DFT results

formula	space group	method	n	birefringence Δn
double perovskite Ba2InSbO6	-	r²SCAN, of the electrons alone, at long wavelengths	2.065	0.000
GeI2	R-3m	r²SCAN, of the electrons alone	2.631	0.618
Cs8Hf4AsF21	P3m1	r²SCAN, of the electrons alone	1.641	0.218
Rb2Be2Si2O7	Pnn2, orthorhombic	r²SCAN, of the electrons alone, at long wavelengths	1.549	0.016